[r²SCAN on r²SCAN+rVV10 geometries] SnO₂ (amorphous), one N2 molecule, at the bottleneck of one simulation cell, centered 1.64 Å from the nearest atom of the unperturbed glass, shortest guest–host contact N···O 2.26 Å (remark: not checked against measurements; a learned potential made the glass; for the intact gas, which may also react with the glass; what the saddle joins is unconfirmed; the top is approximate, as no saddle converged): gas permeation barrier, taken as the maximum insertion energy along the easiest path through the glass with respect to the free gas = 3.96 eV, migration barrier from the lowest-energy site to the highest saddle point on the most favorable path through the glass = 2.69 eV
[HSE06 hybrid DFT] 4H-SiC, Ni interstitial (Niᵢ), 4H, q = +1, 1 unpaired spin(s) (remark: rough, as its electronic state depends on the k-points): on-site IFC of Ni (softest axis) = 12.7 eV/Å², middle eigenvalue of the on-site force-constant matrix of Ni = 14.5 eV/Å², largest eigenvalue of the on-site force-constant matrix of Ni = 21.1 eV/Å²
[DFT (PBEsol)] P21/c ZrO₂ with 3.12% of the cations replaced by Sr and 3.12% by Mo, relaxed lattice parameters and positions (zero stress), one Zr₃₀SrMoO₆₄ SQS, no configurational averaging (remark: not checked against measurements): relative energy with respect to the ferroelectric Pca2_1 phase = -42.8 meV per formula unit
[LAK on r²SCAN geometries] amorphous Ga-Zn oxide (Ga:Zn = 5:1), Ga atom (neighbours O at 1.87, 1.94, 1.95 and 1.97 Å; H at 1.74 Å; nearest metal Ga at 2.94 Å; 1.74 Å from the defect) at an O vacancy holding one H (charge +1; as H on metal; the missing O was bonded to 3 Ga; nearest metals Ga at 1.8 Å, Ga at 1.8 Å, Ga at 2.0 Å, Zn at 2.9 Å and Ga at 3.0 Å) (remark: such values missed their lab check; a learned potential made the glass): ⁷¹Ga quadrupole coupling C_Q (eQV_zz/h) = 21.6 MHz, EFG tensor asymmetry = 0.41
[r²SCAN+rVV10] Si(100)-(2×1), with one NH2 and one H on each dimer, and every NH2 on the same side of the row, band of the C-H stretch of CH2 bonded to C and N (the lower in wavenumber of 2 such; 3 modes per cell) at the reacting site after the step N-H* + Hf(NEtMe)4 → N-Hf(NEtMe)3* + HNEtMe, 1.2 nm² cell (remark: the product may have lower forms): intensity-weighted harmonic frequency ΣI_iω_i/ΣI_i = 2893 cm-1, anharmonic frequency (Morse estimate) = 2760 cm-1, harmonic frequency with H replaced by D = 2113 cm-1
[ωB97M-V//ωB97X-D3(BJ)] gas-phase dissociative ionization e⁻ + Zr(OMe)4(PH3) → Zr(OMe)3(PH3)⁺ + OCH3 + 2 e⁻ (remark: not checked against measurements): thermochemical threshold at 0 K = 9.35 eV
[r²SCAN+rVV10] hydroxylated monoclinic HfO₂(-111) with terminal and bridging OH densities of 2.3 and 2.3 nm⁻² respectively, band of the bend of CH bonded to two C and Ru (mixed with the C-C stretch of CH bonded to two C and Ru; the 3rd highest in wavenumber of 6 such; 2 modes per cell) at the reacting site after the step O-H* + RuCp2 → O-Ru(C5H5)* + CpH, 1.3 nm² supercell (remark: not checked against measurements; the product may have lower forms): infrared intensity per cell for polarization perpendicular to the surface = 0.0 km/mol
[HSE06 on r²SCAN geometries] amorphous In-Ga-O with In:Ga = 2:1, O atom (bonded to 1 In and 2 Ga; 2.78 Å from the defect) at an O vacancy (charge +2; the missing O was bonded to 3 Ga; nearest metals Ga at 2.2 Å, Ga at 2.5 Å, Ga at 2.6 Å, Ga at 2.8 Å and Ga at 3.1 Å) (remark: such values missed their lab check; a learned potential made the glass; the structure isn't a minimum in HSE06): ¹⁷O quadrupolar coupling constant C_Q = 6.44 MHz
[transition-state theory on PBEsol with r²SCAN+rVV10's prefactor] Zn adatom at a close-packed Ag(100) step (remark: the same calculation in r2SCAN+rVV10 missed its lab check on barriers; the prefactor is assumed, and may be tenfold off): per-path rate constant for interlayer exchange down the step at 25 °C = 170000 s⁻¹, per-path rate constant for interlayer exchange down the step at 100 °C = 5.3e+06 s⁻¹, per-path rate constant for interlayer exchange down the step at 250 °C = 2.6e+08 s⁻¹, per-path rate constant for interlayer exchange down the step at 400 °C = 2.3e+09 s⁻¹
[r²SCAN+rVV10] antipolar orthorhombic (Pbca) HfO₂ co-doped with 3.12 cat.% Ba and 3.12 cat.% Mo, relaxed lattice parameters and positions (zero stress), one Hf₃₀BaMoO₆₄ SQS, no configurational averaging (remark: not checked against measurements): shortest axis of the pseudocubic unit cell = 5.013 Å, intermediate pseudocubic lattice constant = 5.070 Å, longest pseudocubic lattice parameter = 5.235 Å
[optB88-vdW//rev-vdW-DF2] reaction Ru(acac)2(CO)₂* → Ru(CH₃C(O)CHC(CH₂)O)(acac)(CO)₂* + H* on Ru(0001) precovered with 3.8 NH per nm², 1.59 nm² cell, acac: acetylacetonate (remark: the same calculation in rev-vdW-DF2 missed its lab check on clean surfaces' barriers; any barrier to entering the layer is left out): energy of the activated complex relative to the reactant in the gas phase = -2.04 eV
[r2SCAN meta-GGA] NbN (P-6m2, #187), vacancy-mediated Rh diffusion, substitutional on the N site, paired with a N vacancy, chemical potentials limited by the elemental phases or spontaneous vacancy formation, competing compounds neglected (remark: this method missed its lab check; an upper bound; diffusion in real samples may be far faster): activation energy for diffusion including vacancy formation in the niobium-rich limit = 4.63 eV, activation energy for diffusion including vacancy formation in the nitrogen-rich limit = 7.28 eV
[r²SCAN on r²SCAN+rVV10 geometries] chlorinated rutile TiO2(110), with 2.6 terminal Cl and 2.6 bridging Cl per nm², surface Ti atom (bonded to 5 O, and to O of the adsorbate; 2.5 Å below the adsorbate-free surface's top heavy atom) beside intact adsorbed HCOOH, at a coverage of 0.87/nm² (remark: less sure, as electrons probably drifted into a level that the hole pulls down): final-state Bader charge of Ti, including the core-hole charge = 2.12 e
[HSE06 hybrid DFT] HfZrO4 (Pc), Ta on Hf's site next to Y on Zr's site, polar orthorhombic phase, Hf and Zr in alternate (001) planes, charge -1, spin 1/2, about C1 symmetry, nucleus: Ta with 7 O at 1.95 to 2.29 Å, part of the defect and with the most spin (remark: transition-metal guests' couplings missed their lab check; much of the isotropic part may be the PAW potential's error; the PAW potential made test molecules' isotropic parts too large; the orbital term is left out, and may be large; the isotropic part lacks core polarization; in a test radical the isotropic part was over 25% off the all-electron value): isotropic part a_iso of the ¹⁸¹Ta hyperfine tensor = -458 MHz
[rev-vdW-DF2 on r²SCAN+rVV10 geometries] GeS₂ (amorphous), reaction S-S + H2 → S-H + H-S of one molecule with one S-S bond, at one 2.05 Å bond picked for a low transition state and as typical, with the attacked S bonded to 1 S and 1 Ge, and the leaving S to 1 S and 1 Ge at an angle of 100° to the bond (remark: the same calculation in r2SCAN+rVV10 missed its lab check on reaction energies; a learned potential made the glass; includes a lasting rearrangement of the glass): reaction energy ΔE referenced to the isolated molecule and the bare glass, negative if favorable = -0.30 eV
[rev-vdW-DF2] bare MgO(100) surface, ordered monolayer of the thiol C4H10S (R-SH → RS* + H*, R = butyl, H* on a surface anion), 1-molecule cell, 3.79 molecules/nm² (remark: this kind of calculation missed its lab check; such tilts were far too large; protons moved, so the layer isn't quite the equation's product): chain tilt angle from the surface normal = 40 degrees
[BEEF-vdW on rev-vdW-DF2 geometries] bare α-Al2O3(1-102), ordered monolayer of the phosphonic acid C18H39O3P (R-PO(OH)2 → RPO3H* + H*, R = octadecyl, H* on a surface anion), 4.11 molecules per nm², 1 per cell (remark: not checked against measurements): SAM formation energy per molecule vs the unfunctionalized surface and gas-phase precursor (negative if exothermic) = -4.52 eV
[r²SCAN+rVV10] W(110) with 3.5×10¹⁴ Br/cm² on its terrace, etch step *WBr4 + *Br → WBr5(g) (the W is an adatom, and takes Br from the terrace), surface unit cell of 1.13 nm² (remark: a structure isn't fully relaxed; other bonds change too; the saddle may be that of another motion): atomic charge of the reacting Br atom at the transition state from Bader analysis = -0.47 e
[harmonic transition-state theory on r²SCAN+rVV10//rev-vdW-DF2] reaction Rh(CH2CHCHCH2)(Cp)* → Rh(CH2CHCCH2)(Cp)* + H* on Rh(111) precovered with 1.9 (Cp) per nm², 1.57 nm² surface supercell (remark: the same calculation in rev-vdW-DF2 missed its lab check on clean surfaces' barriers; an adsorbate's ring lies on the surface, and has nearly left its metal; an adsorbed state may be short-lived; DFT didn't follow the whole path; the slab's lower magnetic state isn't used; may be too fast, as any rise to the separated fragments isn't counted): log10(k_1/s⁻¹), forward step, T = 200 °C = 7.5, log10(k_1/s⁻¹), forward step, T = 300 °C = 8.3, log10(k_1/s⁻¹), forward step, T = 400 °C = 8.9
[RPBE on rescaled r²SCAN geometries] TaP (I4₁md, #109), free-standing (001) nanofilm (thickness 0.57 nm), 4-atomic-layer slab, asymmetric termination, ordered Cl adsorption on the Ta-terminated top side at a coverage of 9 × 10¹⁴ atoms/cm² (remark: this method missed its lab check on elements' work functions): average work function of the top and bottom surfaces = 5.08 eV
[rev-vdW-DF2] sublimation 1/2 Ba2(C9H19N4)4(s) → BaC18H38N8(g) (C9H19N4 has SMILES CC(=CC(C)=NN(C)C)[N-]N(C)C), molecular crystal, space group P-1, Z = 1 in the primitive cell (remark: this method missed its lab check on differences between like compounds; probably too high, as the crystal has no thermal expansion or disorder; a very soft mode may overstate the entropy and pressure): subl. entropy (298 K, 1 bar) = 318 J/(mol K)
[B3LYP-D4/C-PCM] wet-chemical oxidation of the Si-C bond of the low-k organosilicate model cluster Si(OH)F₂-CH₃ by H₂O₂ with F⁻ in water, extra explicit H2O: 3, etchant: 1 M and preassociated, oxidation: multistep (remark: this method missed its lab check): Gibbs energy change at 25 °C on going from the structure at the foot of the ωB97M-V barrier to the one at its top = 110.2 kJ mol⁻¹
[optB86b-vdW] MoSSe homobilayer with atomic sequence S-Mo-Se-Se-Mo-S from the bottom, on the sliding pathway from AbA BcB to AbA CaC, ε_xx = ε_yy = +4%, atomic planes listed from the bottom, A/B/C for anions and a/b/c for cations (remark: the same calculation in r2SCAN+rVV10 missed its lab check; sensitive to the choice of valence shells): shear DW width (FK model) = 3.38 nm
[BEEF-vdW on rev-vdW-DF2 geometries] bare Ta(110), ordered monolayer of the carboxylic acid C12H24O2 (R-COOH → RCOO* + ½ H2, R = undecyl), 3.72 molecules per nm², 2 per cell (remark: not checked against measurements; a carboxylate has bent over, and binds through its carbon too): SAM formation energy per molecule vs the unfunctionalized surface and gas-phase precursor (negative if exothermic) = -3.63 eV